DFT results

Zn on Ga's site next to a vacancy of O in InGaZnO4 in P2/m (Ga and Zn ordered in rows, charge +1, on the O site with 2 Ga at 1.88 to 2.15 Å and 2 Zn at 1.97 Å) was studied in r²SCAN (remark: such values missed their lab check), where its initial-state O 1s core-level binding energy shift relative to the pristine crystal for an atom 4.5 Å from the defect center equals 0.63 eV.
Within r²SCAN with HSE06 band edges, Cl substituting for O in rhombohedral BaTiO3 (remark: a further charge may be stable; this method missed its lab check) is found to have a sole stable charge state of 1 e.
Within r²SCAN, Ba on Hf's site in monoclinic HfO2 in P21/c (net spin 0 μB at charge 0 and 1 μB at charge -1) (remark: one charge is never the lowest (negative U); from an extrapolated curve; such values missed their lab check) is found to have a Franck–Condon shift dFC in charge state 0, from the geometry of charge state -1 of 1.98 eV and a Huang-Rhys parameter for charge state 0, from the relaxed geometry of charge state -1 of 46.
InGaZnO4 in the R3m structure with 25% W occupancy of the Zn positions (dopant density 3.1×10²¹ cm⁻³) (Ga and Zn on separate crystal planes, periodically arranged neutral dopants, cell fixed to the undoped r2SCAN one, site point group m, spin-orbit interaction omitted) was studied in HSE06 on r²SCAN geometries (remark: not checked against measurements; another form is close in energy, and other methods may prefer it), where its εF − εc for the undoped host with a jellium background at matched electron concentration equals 2.116 eV.
the aqueous-phase hydrolysis of the Ge-O linkage by H3O⁺ in the Ge(OH)F2-OGe(OH)3 cluster representing GeO2 (plus 3 explicit H2O, etchant conc. 1 M, proceeding associatively) was studied in ωB97M-V/SMD//B3LYP-D4 (remark: this method missed its lab check; probably too high, as the hydronium must stay beside the bond), where its activation free energy at 25 °C (largest rise from the reactants or any earlier minimum) equals 52.4 kJ/mol, its per-bond log10 TST rate (rate in s⁻¹) for 1 M etchant at T = 25 °C equals 3.6 and its log k2 (Eyring, per bond, k2 in M⁻¹ s⁻¹, 25 °C, infinite dilution) equals 3.6.
the intermediate in the aqueous cleavage of the Si-C bond of Si(CH2SiH3)2(OH)-CH2SiH3 (a cluster model of SiC or SiCO) by OH⁻ (3 further explicit waters, etchant at 1 mol/L, associative path; at this point: adduct) was studied in B3LYP-D4/C-PCM, where its internuclear distance of the scissile Si–C bond to the leaving group equals 1.909 Å.
Within r²SCAN+rVV10, NO adsorption on Si(100)-2×1 with a single Cl on each atom of every dimer (molecular adsorption, coverage 0.85 nm⁻²) (remark: the gap nearly closes, so it's sensitive to the cell and method; at best metastable, as a reacted form is lower in r2SCAN+rVV10) is found to have a minimum non-bonding separation of adsorbate N from surface Cl of 3.33 Å and a largest-magnitude change in N-O bond length on adsorption (signed) of 0.000 Å.
Within scalar-relativistic r²SCAN, the isolated neutral Ba–La diatomic system (lowest-lying state found, unrestricted orbitals) is found to have a N↑ − N↓ at 0.35 Å separation of 3, a N↑ − N↓ at 0.4 Å separation of 3, a N↑ − N↓ at 0.45 Å separation of 1, a N↑ − N↓ at 0.5 Å separation of 1, a N↑ − N↓ at 0.6 Å separation of 1 and a N↑ − N↓ at 0.7 Å separation of 1.
Within LAK on r²SCAN geometries, a Ga atom (bonded to 4 O at 1.79 to 1.89 Å) in amorphous In-Ga oxide (In:Ga = 1:5) (defect-free, quenched sample 2) (remark: such values missed their lab check; a learned potential made the glass) is found to have a C_Q(⁷¹Ga) of -21.6 MHz.
Within RPBE//r²SCAN+rVV10, the reaction N2(g) → N2* (addition to dangling bonds; one N atom bonds to each site) at two neighbouring atoms of a step's edge (bare Si and bare Si) on 4H-SiC(000-1) with bilayer-height steps and H termination away from the reaction site (in-plane supercell area 2.62 nm²) (remark: not checked against measurements; a structure isn't fully relaxed; its electronic state is in doubt) is found to have an energy of adsorption before reaction, with negative values for bound states of 0.04 eV and an energy change on going from the separated reactants to the product of -0.03 eV.
the aqueous oxidation of the Si-H bond of Si(OH)F2-H by peracetic acid (3 further explicit waters, etchant at 1 mol/L, multistep oxidation) was studied in ωB97M-V/C-PCM//B3LYP-D4 (remark: this method missed its lab check; probably too high, as this functional overestimates saddles with a long O-O bond), where its Gibbs energy of the fourth transition state relative to the separated reactants (H-O forms, Si-H breaks and O-O breaks, 25 °C) equals 88.9 kJ/mol.
Within harmonic transition-state theory on RPBE//rev-vdW-DF2, the reaction CH2N* → HCN* + H* on Si-terminated ZrSi2(021) (axes c < a < b) is found to have a log10(kf/s⁻¹) at 200 °C of 0.8, a log10(kf/s⁻¹) at 300 °C of 2.9, a log10(kf/s⁻¹) at 400 °C of 4.4 and a 300 °C reverse rate constant per site at unit coverages, log10(k/s⁻¹) of 4.8.
Al(CH3)3(ads) → Al(CH3)2(ads) + CH3(ads) on Al-covered Ru(0001), initial Al coverage 13.8 atoms nm⁻² (slab cell with a surface area of 1.02 nm²) was studied in harmonic transition-state theory on optB88-vdW//rev-vdW-DF2 (remark: the same calculation in rev-vdW-DF2 missed its lab check on clean surfaces' barriers; the surface itself rearranges; may be too fast, as any rise to the separated fragments isn't counted), where its log10 of the reactive uptake coefficient per gas-surface collision at T = 300 °C equals -0.5.
dissociative ionization of gas-phase CH2F2 by electron impact to give CH2F⁺ + F + 2e⁻ was studied in ωB97M-V//ωB97X-D3(BJ), where its thermodynamic threshold energy at 0 K equals 14.05 eV.
Within PBEsol ΔSCF on r²SCAN+rVV10 geometries, a surface Ti atom (bonded to 5 N, and to N of the adsorbate; 0.1 Å below the adsorbate-free surface's top heavy atom) beside intact adsorbed 1,2,4-triazole on bare TiN(100) (coverage 0.86 per nm²) (remark: its lab check passed, but had no case like this) is found to have a ΔEB(Ti 2p3/2) relative to the substrate line of 0.08 eV.
Within PBEsol + Boltzmann transport with electron-phonon scattering, Heusler MgNi2In in Fm-3m (remark: the same calculation in r2SCAN missed its lab check) is found to have a phonon-limited electrical resistivity at 295 K of 6.09 uOhm cm and a phonon-limited electron mean free path at 295 K, calculated as ρλ divided by the phonon-limited resistivity of 12.3 nm.
Mn2(CO)10(ads) on clean Cu(111) (molecular adsorption, coverage 0.67 nm⁻²) was studied in rev-vdW-DF2 (remark: the same calculation in r2SCAN+rVV10 missed its lab check; at best metastable, as a reacted form is lower in r2SCAN+rVV10), where its adsorption energy, defined as E(adsorbate/surface) − E(surface) − E(free adsorbate) equals -0.40 eV.
Within scalar-relativistic Hartree-Fock, the isolated neutral Cl–Cr diatomic system (lowest-energy electronic solution found, vs. two non-interacting atoms) (remark: not checked against measurements) is found to have an interaction energy at a separation of 0.5 Å of 849.5 eV, an interaction energy at a separation of 0.6 Å of 502.1 eV, an interaction energy at a separation of 0.7 Å of 304.5 eV, an interaction energy at a separation of 0.8 Å of 182.7 eV, an interaction energy at a separation of 0.9 Å of 113.4 eV and an interaction energy at a separation of 1 Å of 73.64 eV.
The ligand transfer F* + HCl → Cl* + HF, which hands Cl to a top Zr atom (originally bonded to 6 F) on (100) surface of β-ZrF4 (1.54 nm² slab cell) was studied in rev-vdW-DF2//r²SCAN+rVV10 (remark: not checked against measurements), where its energy of adsorption before the reaction step (negative if bound) equals -0.48 eV, its reaction energy from the separated reactants to the separated products equals 0.27 eV, its reaction energy before product desorption, relative to the separated reactants equals -0.09 eV and its energy to desorb the gaseous product equals 0.36 eV.
AlF adsorbed at the Al-terminated γ-TiAl(110) surface was studied in RPBE//rev-vdW-DF2 (remark: the same calculation in rev-vdW-DF2 missed its lab check), where its energy of adsorption (negative = exothermic) equals -1.89 eV and its ΔEf (vs. Al(s), HF(g), H2(g)) equals -1.83 eV.
the gas-phase reaction CHI3 → CI3 + H was studied in ωB97M(2)//PBE0-D3(BJ), where its BDE_298 equals 383.5 kJ/mol.
Within r²SCAN+rVV10//rev-vdW-DF2, the reaction CHNH* → HCN* + H* on Si-terminated tetragonal WSi2(112) (remark: not checked against measurements; the surface itself rearranges) is found to have a reaction energy with each species adsorbed separately of -0.37 eV.
Within PBEsol + Boltzmann transport, Pt2CuIn in P4/mmm (remark: the same calculation in r2SCAN missed its lab check) is found to have a phonon-limited electron mean free path at 295 K along the a axis, calculated as ρλ divided by the phonon-limited resistivity of 20.9 nm, a c-axis electron mean free path at 295 K, ρλ/ρph of 21.4 nm, a current-weighted average electronic mean free path in the a direction at 295 K of 22.1 nm and a current-weighted average electronic mean free path in the c direction at 295 K of 22.8 nm.
Within r²SCAN on r²SCAN+rVV10 geometries, a surface O atom (bonded to Si, and to Zr of the adsorbate; accepting an H bond from O; 0.2 Å below the adsorbate-free surface's top heavy atom) beside reacted ZrCp(NMe2)3 (turned into C11H24N3Zr (with H from the slab, on O)) on amorphous SiO2 with 4.1 OH per nm² (coverage 0.69 per nm²) (remark: one small patch, and a learned potential made the glass; the surface is metastable, as it has a lower form; other products may be lower) is found to have a Bader effective charge of oxygen in the ground state of -1.52 e and a q_Bader(O) with the core hole (hole charge included) of -0.87 e.
Within TASK on r²SCAN+rVV10 geometries, a shorted capacitor of polar (Pca21) Hf0.5Zr0.5O2 (111) between Ru(0001) electrodes (6 cation planes thick, ordered alloy, at +2% biaxial strain, hcp Ru strained to fit the film, abrupt single-domain model, polarization counted from cubic fluorite) (remark: not checked against measurements) is found to have an out-of-plane electric field Ez inside the film (negative if antiparallel to P) of 1.3 MV/cm.
Within transition-state theory with Eckart tunneling on ωB97M-V//ωB97X-D3(BJ), the gas-phase abstraction Ir(MeCp)(chd) + OH → Ir(cyclo[C(CH2)CHCHCHCH])(chd) + H2O (chd: 1,3-cyclohexadiene) (remark: not checked against measurements) is found to have a log10 of the reaction efficiency k/k_coll at 100 °C in the high-pressure limit of -4.1, a log10 of the reaction efficiency k/k_coll at 200 °C in the high-pressure limit of -4.1, a log10 of the reaction efficiency k/k_coll at 300 °C in the high-pressure limit of -4.0 and a log10 of the reaction efficiency k/k_coll at 400 °C in the high-pressure limit of -4.0.
Gd on Al's site in wurtzite AlN in P63mc (neutral, 1e20 defects/cm³, averaged over directions) was studied in PBEsol (partly with r²SCAN force constants) + T-matrix and Boltzmann transport (remark: the same calculation in r2SCAN missed its lab check), where its suppression of the phonon thermal conductivity at 300 K equals 67 % and its increase in thermal resistivity at 300 K equals 6.4 m K/kW.
Within r²SCAN, an O atom (bonded to 3 Ga; 3.31 Å from the defect) at interstitial H (charge -1; as a hydroxyl; nearest metals Ga at 2.4 Å, Ga at 2.4 Å, Zn at 2.9 Å, Ga at 2.9 Å and Ga at 3.3 Å) in amorphous ternary oxide containing gallium and zinc in a mole ratio of 5 to 1 (remark: not checked against measurements; a learned potential made the glass; metals trap two of the electrons, and in HSE06 such forms are almost never as stable as charge +1; without the cell's charged background, about 0.2 eV higher per unit of positive charge; with the core hole its sign may differ) is found to have an initial-state chemical shift of the O 1s binding energy from its mean in the defect-free film of 0.39 eV and a defect-induced initial-state shift in the O 1s binding energy of the same atom of 0.10 eV.
MgCu4In in F-43m was studied in r²SCAN (remark: not checked against measurements), where its specific Sharvin conductance, (001) plane equals 0.846 ×10¹⁵ S/m², its specific Sharvin conductance, (110) plane equals 0.890 ×10¹⁵ S/m², its specific Sharvin conductance, (111) plane equals 0.852 ×10¹⁵ S/m² and its average Sharvin conductance per unit area over all plane orientations equals 0.872 ×10¹⁵ S/m².
Within transition-state theory on ωB97M-V//PBE0-D3(BJ), the gas-phase reaction In(NHMe)3 → InH(NHMe)2 + HN=CH2 (remark: not checked against measurements) is found to have a log10 of the high-pressure-limit unimolecular rate constant k∞ in s⁻¹ at 200 °C of -5.8, a log10 of the high-pressure-limit unimolecular rate constant k∞ in s⁻¹ at 300 °C of -2.5 and a log10 of the high-pressure-limit unimolecular rate constant k∞ in s⁻¹ at 400 °C of -0.1.
Within ωB97X-D3(BJ), gaseous SiF(OH)3⁺ (doublet, cation of: fluorotrihydroxysilane) is found to have a min. Hirshfeld spin pop. per OH ligand of 0.00 and a highest sum of Hirshfeld atomic spin populations over one hydroxo ligand of 0.49.
C substituting for B in c-BP (RTA solution at 300 K, charge-neutral centers with 1 unpaired electron, N_def = 1×10^20 cm^-3) was studied in PBEsol (partly with r²SCAN force constants) + T-matrix and Boltzmann transport (remark: the same calculation in r2SCAN missed its lab check; leaves out scattering by the defect's spin or reorientation; from a small supercell, whose images affect the defect strongly; sensitive to a small gap between the defect's levels), where its phonon frequency f_50 at 50% of the accumulated κph equals 5.1 THz and its MFP at the 50% point of the phonon thermal conductivity accumulation function equals 670 nm.